Computed values

We ran PBE0-D3(BJ) on the gas-phase reaction Mo(tBu)F5 → MoF5 + tBu and found that its bond dissociation enthalpy at 298 K is 85.5 kJ/mol and its reaction entropy at 298 K and 1 bar is 213 J/(mol K). When WCl6(ads) on surface-fluorinated α-phase Al2O3(0001) with 15.3 bridging F per 100 Å² (coverage 0.73 per nm², intact) is calculated with r2SCAN+rVV10 (remark: not checked against measurements), the adsorption energy (negative if bound) is -0.38 eV. When a N self-interstitial (N_{i}) in wurtzite GaN (charge +2, spin 1/2, about C1 symmetry, nucleus: Ga with 4 N at 1.92 to 1.95 Å, 5.38 Å from the atom with the most spin) is calculated with hybrid DFT (HSE06) (remark: the isotropic part lacks core polarization), the isotropic ⁶⁹Ga hyperfine coupling a is 8.45 MHz and the axial ⁶⁹Ga hyperfine coupling b (A∥ = a + 2b) is 1.20 MHz. When S on O's site in rhombohedral YOF in R-3m is calculated with DD-RSH-CAM (remark: a charge may not be stable; the carriers may be the host's own), the zero phonon line (hole capture at charge -1) is 7.32 eV, the relaxation energy (hole capture at charge -1) is 1.22 eV, the mean phonon energy (hole capture at charge -1) is 60 meV, the lower bound on the Huang Rhys factor (hole capture at charge -1) is 20.2, the classical barrier to nonradiative capture (hole capture at charge -1) is 7.65 eV and the emission peak if radiative (hole capture at charge -1) is 6.10 eV. When an In atom (neighbours O at 2.08, 2.08, 2.16 and 2.29 Å; H at 1.81 Å; nearest metal In at 2.99 Å; 1.81 Å from the defect) at an O vacancy holding one H (charge 0; as H on metal; the missing O was bonded to 3 In; nearest metals In at 1.7 Å, Zn at 2.4 Å, In at 2.5 Å, Zn at 2.5 Å and Zn at 3.2 Å) in amorphous ternary oxide containing indium and zinc in a mole ratio of 2 to 1 is calculated with LAK on r2SCAN geometries (remark: a learned potential made the glass; the structure isn't a minimum in HSE06; it may ionize in a larger cell; this form is never the stable one in HSE06), the net s spin on the atom (in its PAW sphere) is -0.006 electrons, the net p spin on the atom (in its PAW sphere) is 0.000 electrons and the net d spin on the atom (in its PAW sphere) is 0.011 electrons. When a surface O atom (bonded to H and 2 Hf; donating an H bond to O; 0.7 Å below the surface's top heavy atom; one of 4 alike) of hydroxylated monoclinic HfO2(001), with 7.6 bridging OH per nm² is calculated with r2SCAN+rVV10, the bond length O-H is 0.98 Å, the shortest bond length O-Hf is 2.15 Å, the longest bond length O-Hf is 2.18 Å and the hydrogen-bond length from H to its acceptor (donated to O) is 1.97 Å. We ran detailed balance with unit sticking on RPBE//rev-vdW-DF2 on IrCl(CO)3(ads) on IrSi(011) (b < a < c setting) with outermost Si layer (remark: the same calculation in rev-vdW-DF2 missed its lab check on binding energies; some starts fell apart, so it may be short-lived) and found that its log10 of the desorption rate constant in s⁻¹ (200 °C) is 1.9, its log10 of the desorption rate constant in s⁻¹ (300 °C) is 4.7 and its log10 of the desorption rate constant in s⁻¹ (400 °C) is 6.6. We ran transition-state theory on optB88-vdW//r2SCAN+rVV10 on the reaction HfCl4 → HfCl3* + Cl* at a full inhibitor layer of C6H6 (bound by C6H6 → C6H6*; 2.5 per nm²) on bare Ru(0001) surface (1.57 nm² cell, gas at 10 Pa) (remark: not checked against measurements; the inhibitors move aside, over an unknown barrier; with estimated vibrations) and found that its Arrhenius activation energy of the reaction from the adsorbed state (250 °C) is 1.03 eV, its log10 of the rate constant of the reaction from the adsorbed state in s⁻¹ (250 °C) is 2.1, its log10 of the reverse rate constant in s⁻¹ (250 °C) is 8.7 and its log10 of the forward rate per site in s⁻¹, ignoring the reverse reaction (250 °C) is -5.6. When the reaction CH2CN* → CHCN* + H* on Si-terminated NiSi2(111) is calculated with r2SCAN+rVV10//rev-vdW-DF2 (remark: not checked against measurements), the reaction energy (each species adsorbed separately) is 0.24 eV. We ran ωB97M-V//ωB97X-D3(BJ) on dissociative electron ionisation of an isolated TaHCl4 molecule giving neutral TaHCl3, Cl⁺ and 2 outgoing electrons (remark: not checked against measurements) and found that its thermochemical threshold energy at 0 K is 16.86 eV. When CN adlayer on the Co/Si-terminated CoSi(100) surface (1.17 nm² cell) is calculated with RPBE//rev-vdW-DF2 (remark: not checked against measurements; the surface itself rearranges), the mean formation energy per adsorbate (8.5 per nm², against CH4(g), NH3(g) and H2(g)) is 3.20 eV. We ran RPBE//PBE0-D3(BJ) on the gas-phase reaction CH3C(CH2)NCCH2 → CH2CCH2 + CH2CNH (remark: not checked against measurements) and found that its reaction enthalpy at 298 K is 104.4 kJ/mol. When tetragonal P42/nmc HfO2 with Gd and Nb substituting 3.12% and 3.12% of the cations, respectively (stress-free, one quasi-random Hf30GdNbO64 cell) is calculated with DFT (PBEsol) (remark: not checked against measurements), the mean optical permittivity is 5.21. When the reaction TaCl5* → TaCl4* + Cl* on Al-terminated Al3Ta(110) is calculated with optB88-vdW//rev-vdW-DF2 (remark: the same calculation in rev-vdW-DF2 missed its lab check; the program warned about an electronic state), the activation barrier from the adsorbed reactant is 0.30 eV and the energy of the transition state relative to the gas-phase reactant is -2.03 eV. When the gas-phase dissociative ionization e⁻ + n-C4F9 → n-C3F7 + CF2⁺ + 2 e⁻ (parent molecule: nonafluorobutyl radical) is calculated with B2GP-PLYP-D3(BJ)//ωB97X-D3(BJ) (remark: not checked against measurements), the thermochemical threshold energy at 0 K is 13.46 eV. We ran scalar-relativistic r2SCAN on an isolated pair of neutral N and W atoms (lowest electronic state found, the interaction energy over the bare nuclei's repulsion) (remark: not checked against measurements) and found that its screening function (0.5 Å apart) is 0.0517, its screening function (0.6 Å apart) is 0.0341 and its screening function (0.7 Å apart) is 0.0224.